{"compound": "cubic Pb2GaSbO6", "space_group": "#225", "method": "DD-r2SCANH with spin-orbit coupling", "DD-r²SCANH direct–fundamental gap difference E_g,dir − E_g [eV]": 0.36}
{"compound": "tetragonal europium palladium silicide (EuPdSi)", "space_group": "#109", "method": "r2SCAN meta-GGA", "elastic shear modulus [GPa]": 30, "tensile modulus [GPa]": 81}
{"compound": "monoclinic gadolinium molybdenum oxide (Gd5Mo2O12)", "space_group": "#12", "method": "r2SCAN meta-GGA", "crystallographic density D_x [g/cm^3]": 7.48, "E_coh per atom [eV/atom]": 6.71}
{"compound": "hexagonal hafnium titanium sulfide (HfTiS2)", "space_group": "#187", "method": "r2SCAN meta-GGA", "crystallographic density D_x [g/cm^3]": 7.52, "ΔE vs. competing phases [meV per atom]": 4, "E_coh per atom [eV/atom]": 5.90, "electronic density of states at the Fermi level N(E_F) [per eV per atom]": 0.10}
{"compound": "orthorhombic Tb3O4I", "space_group": "#63", "method": "DFT (PBE)", "remark": "4f levels left out", "calculated direct gap E_g^dir [eV]": 4.35}
{"compound": "cubic cobalt aluminum fluoride (CoAlF6)", "space_group": "#225", "method": "DFT (PBE)", "E_form [eV/atom]": -2.59}
{"compound": "rhombohedral ZrPd3 intermetallic", "space_group": "#166", "method": "r2SCAN meta-GGA", "crystallographic density D_x [g/cm^3]": 10.65, "ΔE vs. competing phases [meV per atom]": 7, "E_coh per atom [eV/atom]": 5.34, "electronic density of states at the Fermi level N(E_F) [per eV per atom]": 0.31}
{"compound": "orthorhombic sodium calcium manganese oxide (NaCaMnO4)", "space_group": "#74", "method": "r2SCAN+U", "V/N [Å³/atom]": 12.5}
{"compound": "brownmillerite-type Sr2FeScO5", "method": "r2SCAN+U", "maximum local magnetic moment [Bohr magnetons]": 3.69, "μ_0M [T]": 0.00, "energy by which FM order is favored over the best competing order [meV per magnetic atom]": -127}
{"compound": "monoclinic NaBrF2", "space_group": "#12", "method": "r2SCAN meta-GGA", "net spin moment [Bohr magnetons per atom]": 0.00}
{"compound": "rhombohedral thallium silver lutetium selenide (TlAgLu2Se4)", "space_group": "#166", "method": "HSE06 hybrid DFT", "calculated direct gap E_g^dir [eV]": 2.90}
{"compound": "hexagonal LiSrBi intermetallic", "space_group": "#194", "method": "r2SCAN+rVV10", "crystallographic density D_x [g/cm^3]": 5.76, "ΔE vs. competing phases [meV per atom]": 13, "E_coh per atom [eV/atom]": 3.03}